Simulation summary

RPBE + transition-state theory with r²SCAN vibrations run on Si vacancy on the Pd-terminated (101̄1) surface of Fe₂P-type Pd₂Si, ideal surface with the energetically preferred termination (remark: the same calculation in r2SCAN missed its lab check on pure metals' adatoms; the vibrations may not be converged with the k-points; a lower path may exist; a lower form of the defect may exist; the crystal distorts easily, so it may depend on the cell; may be far off, as the crystal is nearly unstable) finished: lg D_defect (D in cm²/s, 300 °C, along [010]) = -13.1, decimal logarithm of the thickness-weighted surface mass diffusivity δD in cm³/s at 100 °C, [010] direction, in the stoichiometric crystal = -30.4, decimal logarithm of the thickness-weighted surface mass diffusivity δD in cm³/s at 300 °C, [010] direction, in the stoichiometric crystal = -22.6, decimal logarithm of the thickness-weighted surface mass diffusivity δD in cm³/s at 400 °C, [010] direction, in the stoichiometric crystal = -20.4
r²SCAN + transition-state theory with r²SCAN vibrations run on the Mo vacancy on Mo/Si-terminated A15 Mo3Si(211), ideal cut, lowest-energy termination (remark: this method missed its lab check on pure metals' adatoms; this ideal face wouldn't be stable in equilibrium) finished: decimal logarithm of the defect diffusivity in cm²/s for surface migration across [011̄] at 300 °C = -18.3, lg(δD) for surface mass transport, δD in cm³/s, T = 100 °C, across [011̄], stoichiometric crystal = -42.9, lg(δD) for surface mass transport, δD in cm³/s, T = 300 °C, across [011̄], stoichiometric crystal = -31.1, lg(δD) for surface mass transport, δD in cm³/s, T = 400 °C, across [011̄], stoichiometric crystal = -27.8
RPBE + transition-state theory with r²SCAN vibrations run on Zr4Al3 (P6/mmm), interstitial Zr (remark: the same calculation in r2SCAN missed its lab check on diffusion in compounds; its lowest form is Zr on Al's site plus Al interstitial; a lower path may exist) finished: log10 of the defect diffusion coefficient along the c axis in cm²/s at 300 °C = -8.7
RPBE + transition-state theory with r²SCAN vibrations run on Al₃Lu (Pm3̄m), Al vacancy (remark: the same calculation in r2SCAN missed its lab check on diffusion in compounds) finished: lg D of the migrating defect, D in cm² s⁻¹, 300 °C = -8.4
r²SCAN + transition-state theory with r²SCAN vibrations run on Al₃Hf (I4/mmm), native Al interstitial, D0_22 structure (remark: this method missed its lab check on diffusion in compounds) finished: log₁₀(D_d / cm² s⁻¹) of the defect itself at 300 °C, perpendicular to the c axis = -12.3
r²SCAN + transition-state theory with r²SCAN vibrations run on the Al vacancy on Al-terminated D513 Cu2Al3(0001), top atoms shifted to the lowest form found in the cut's own cell (remark: this method missed its lab check on pure metals' adatoms; this form of the face wouldn't be stable in equilibrium) finished: log10 D of the defect itself, not weighted by its concentration, in cm²/s at 300 °C = -8.6, log10 of the mass-transfer surface diffusivity δ_s·D_s in cm^3/s at 100 °C, stoichiometric composition = -34.6, log10 of the mass-transfer surface diffusivity δ_s·D_s in cm^3/s at 300 °C, stoichiometric composition = -25.5, log10 of the mass-transfer surface diffusivity δ_s·D_s in cm^3/s at 400 °C, stoichiometric composition = -22.9
r²SCAN + transition-state theory with r²SCAN vibrations run on silicon adatom on the silicon-terminated (110) face of B20-phase RhSi, ideal surface with the energetically preferred termination (remark: this method missed its lab check on pure metals' adatoms) finished: decimal logarithm of the defect diffusivity in cm²/s for surface migration across [001] at 300 °C = -9.5, lg(δD) for surface mass transport, δD in cm³/s, T = 100 °C, across [001], stoichiometric crystal = -31.3, lg(δD) for surface mass transport, δD in cm³/s, T = 300 °C, across [001], stoichiometric crystal = -23.6, lg(δD) for surface mass transport, δD in cm³/s, T = 400 °C, across [001], stoichiometric crystal = -21.4
r²SCAN + transition-state theory with r²SCAN vibrations run on Re₂Al (I4/mmm), Al_Re-V_Re pair (remark: this method missed its lab check on diffusion in compounds; a lower path may exist; uses lower magnetic states in which it wasn't relaxed) finished: log10 of the defect diffusion coefficient along the c axis in cm²/s at 300 °C = -39.1
PBEsol + transition-state theory with r²SCAN vibrations run on titanium trialuminide (I4/mmm), Al_Ti-V_Ti pair, D0_22 structure (remark: the same calculation in r2SCAN missed its lab check on diffusion in compounds) finished: log₁₀(D_d / cm² s⁻¹) of the defect itself at 300 °C, perpendicular to the c axis = -28.0
r²SCAN + transition-state theory with r²SCAN vibrations run on Ru₂Al₃ (I4/mmm), Ru vacancy (remark: this method missed its lab check on diffusion in compounds; a lower path may exist; uses lower magnetic states in which it wasn't relaxed) finished: log10 of the defect diffusion coefficient along the c axis in cm²/s at 300 °C = -57.1
RPBE + transition-state theory with r²SCAN vibrations run on surface vacancy V_Ta on Si/Ta-terminated TaSi₂(112̄0) (C40 phase), ideal surface with the energetically preferred termination (remark: the same calculation in r2SCAN missed its lab check on pure metals' adatoms; a lower path may exist; a lower form of the defect may exist; may not be converged with the cell's size; this ideal face wouldn't be stable in equilibrium) finished: decimal logarithm of the defect diffusivity in cm²/s for surface migration across [001] at 300 °C = -20.7
r²SCAN + transition-state theory with r²SCAN vibrations run on palladium monosilicide (Pnma), Pd_Si-V_Si pair (remark: this method missed its lab check on diffusion in compounds) finished: log₁₀ of the defect's own diffusivity parallel to b (cm²/s, not multiplied by defect concentration) at 300 °C = -8.3
RPBE + transition-state theory with r²SCAN vibrations run on ruthenium aluminide (Pm3̄m), Ru–Al vacancy pair (remark: the same calculation in r2SCAN missed its lab check on diffusion in compounds; its lowest form is 2 × Ru vacancy plus Ru on Al's site; a lower path may exist; uses lower magnetic states in which it wasn't relaxed; an unusually large prefactor, for which the harmonic approximation is untested) finished: lg D of the migrating defect, D in cm² s⁻¹, 300 °C = -19.5
RPBE + transition-state theory with r²SCAN vibrations run on lutetium monosilicide (Cmcm), native Si interstitial (remark: the same calculation in r2SCAN missed its lab check on diffusion in compounds) finished: log10 D_d ∥ a (defect diffusivity in cm²/s, T = 300 °C) = -13.0
PBEsol + transition-state theory with r²SCAN vibrations run on Ni adatom on NiAl(110) (CsCl-type, Al/Ni-terminated), ideal bulk-truncated surface (remark: the same calculation in r2SCAN missed its lab check on pure metals' adatoms) finished: decimal logarithm of the defect diffusivity in cm²/s for surface migration across [001] at 300 °C = -6.8, lg(δD) for surface mass transport, δD in cm³/s, T = 100 °C, across [001], stoichiometric crystal = -37.5, lg(δD) for surface mass transport, δD in cm³/s, T = 300 °C, across [001], stoichiometric crystal = -27.9, lg(δD) for surface mass transport, δD in cm³/s, T = 400 °C, across [001], stoichiometric crystal = -25.2
PBEsol + transition-state theory with r²SCAN vibrations run on PdAl (P213), Pd-Al divacancy (remark: the same calculation in r2SCAN missed its lab check on diffusion in compounds) finished: lg D of the migrating defect, D in cm² s⁻¹, 300 °C = -9.8
PBEsol + transition-state theory with r²SCAN vibrations run on Nb adatom on Al/Nb-terminated D022 Al3Nb(112), ideal bulk-truncated surface (remark: the same calculation in r2SCAN missed its lab check on pure metals' adatoms; its lowest form is Nb on Al's site plus Al adatom; a lower path may exist; uses lower magnetic states in which it wasn't relaxed) finished: lg D_defect (D in cm²/s, 300 °C, along [111̄]) = -16.4, decimal logarithm of the thickness-weighted surface mass diffusivity δD in cm³/s at 100 °C, [111̄] direction, in the stoichiometric crystal = -59.9, decimal logarithm of the thickness-weighted surface mass diffusivity δD in cm³/s at 300 °C, [111̄] direction, in the stoichiometric crystal = -42.1, decimal logarithm of the thickness-weighted surface mass diffusivity δD in cm³/s at 400 °C, [111̄] direction, in the stoichiometric crystal = -37.2
r²SCAN + transition-state theory with r²SCAN vibrations run on the Cu adatom on fcc Cu(210), ideal cut (remark: this method missed its lab check; this ideal face wouldn't be stable in equilibrium) finished: lg D_defect (D in cm²/s, 300 °C, along [001]) = -7.9
RPBE + transition-state theory with r²SCAN vibrations run on Li adatom on the Al/Li-terminated (111) surface of Cu3Au-type Al₃Li, lowest-energy displacement pattern found for the top atoms in the termination's own unit cell (remark: the same calculation in r2SCAN missed its lab check on pure metals' adatoms; this form of the face wouldn't be stable in equilibrium) finished: lg D_defect (D in cm²/s, 300 °C, along [101̄]) = -4.4, decimal logarithm of the thickness-weighted surface mass diffusivity δD in cm³/s at 100 °C, [101̄] direction, in the stoichiometric crystal = -16.4, decimal logarithm of the thickness-weighted surface mass diffusivity δD in cm³/s at 300 °C, [101̄] direction, in the stoichiometric crystal = -14.1, decimal logarithm of the thickness-weighted surface mass diffusivity δD in cm³/s at 400 °C, [101̄] direction, in the stoichiometric crystal = -13.5
PBEsol + transition-state theory with r²SCAN vibrations run on zirconium trialuminide (I4/mmm), Al vacancy, D0_23 structure (remark: the same calculation in r2SCAN missed its lab check on diffusion in compounds) finished: log10 of the defect diffusion coefficient along the c axis in cm²/s at 300 °C = -11.2
r²SCAN + transition-state theory with r²SCAN vibrations run on dinickel silicide (Pnma), native Ni interstitial (remark: this method missed its lab check on diffusion in compounds) finished: log10 D_d ∥ a (defect diffusivity in cm²/s, T = 300 °C) = -5.3
RPBE + transition-state theory with r²SCAN vibrations run on calcium disilicide (R3̄m), Ca–Si vacancy pair (remark: the same calculation in r2SCAN missed its lab check on diffusion in compounds) finished: log₁₀(D_d / cm² s⁻¹) of the defect itself at 300 °C, perpendicular to the c axis = -6.8
RPBE + transition-state theory with r²SCAN vibrations run on the Sc adatom on Al-terminated C15 Al2Sc(111), ideal cut, lowest-energy termination (remark: the same calculation in r2SCAN missed its lab check on pure metals' adatoms) finished: log10 D of the defect itself, not weighted by its concentration, in cm²/s at 300 °C = -16.1, log10 of the mass-transfer surface diffusivity δ_s·D_s in cm^3/s at 100 °C, stoichiometric composition = -37.8, log10 of the mass-transfer surface diffusivity δ_s·D_s in cm^3/s at 300 °C, stoichiometric composition = -27.7, log10 of the mass-transfer surface diffusivity δ_s·D_s in cm^3/s at 400 °C, stoichiometric composition = -24.9
PBEsol + transition-state theory with r²SCAN vibrations run on Al₈Mo₃ (C2/m), Mo_Al-V_Al pair, β = 101° (remark: the same calculation in r2SCAN missed its lab check on diffusion in compounds; a lower path may exist; the path runs obliquely to this direction) finished: log10 of the defect diffusion coefficient along the c axis in cm²/s at 300 °C = -21.4